Calculations on MgPbSn4Se6 [P2/m] (+2.4% shear strain between [001] and [010]) with SevenNet-l3i5 (machine-learned potential) yield an energy relative to the unstrained cell of 1.495 meV/atom and a shear stress of 0.734 GPa.
Calculations on Na3WO3F3 [No. 146] (-1.2% uniaxial strain along [0001]) with LDA yield an energy relative to the unstrained cell of 0.425 meV/atom and a uniaxial stress, positive in tension of -0.684 GPa.
Calculations on CuAgIn2Se2Te2 [No. 1] (+1.5% shear strain between [010] and [100]) with MACE-MPA-0 (machine-learned potential) yield an energy relative to the unstrained cell of 0.457 meV/atom and a shear stress of 0.325 GPa.
With Stillinger-Weber (force field), we obtain for Zn5S2Se2Te [R3m] (+3% biaxial strain in the (10-10) plane, other dimensions held) an energy relative to the unstrained cell of 24.71 meV/atom and a mean in-plane stress, positive in tension of 5.378 GPa.
Calculations on ordered AlAs0.4Sb0.6 [No. 119] (-2% biaxial strain in the (001) plane) with PBEsol yield an energy relative to the unstrained cell of 6.258 meV/atom and a mean in-plane stress, positive in tension of -1.900 GPa.
Calculations on the lutetium cobalt hydride LuCoH6 [No. 166] (+2.25% biaxial strain in the (0001) plane) with PET-OMAD-S+D3(BJ) (machine-learned potential) yield an energy relative to the unstrained cell of 6.212 meV/atom and a mean in-plane stress, positive in tension of 5.544 GPa.
Calculations on antifluorite dicalcium stannide (+2% uniaxial strain along [001], other dimensions held) with TM yield an energy relative to the unstrained cell of 2.498 meV/atom and a uniaxial stress, positive in tension of 1.388 GPa.
With vdW-DF, we obtain for ZrSSe [No. 156] (+3% biaxial strain in the (0001) plane) an energy relative to the unstrained cell of 18.41 meV/atom and a mean in-plane stress, positive in tension of 3.476 GPa.
Calculations on ordered Mg0.5Cd0.5O [No. 166] (+2.4% biaxial strain in the (0001) plane, other dimensions held) with PBEsol+D3(BJ) yield an energy relative to the unstrained cell of 12.84 meV/atom and a mean in-plane stress, positive in tension of 7.767 GPa.
With r2SCAN, we obtain for MgCd2S3 [Immm] (+3% shear strain between [010] and [001]) an energy relative to the unstrained cell of 2.292 meV/atom and a shear stress of 1.254 GPa.
With LDA, we obtain for the barium platinum oxide Ba3PtO4 [No. 139] (-0.5% biaxial strain in the (001) plane) an energy relative to the unstrained cell of 0.985 meV/atom and a mean in-plane stress, positive in tension of -1.838 GPa.
Calculations on alpha-quartz silica [No. 154] (+4.5% shear strain between [1-100] and [0001]) with rigid-ion Morse (force field) yield an energy relative to the unstrained cell of 4.125 meV/atom and a shear stress of 2.352 GPa.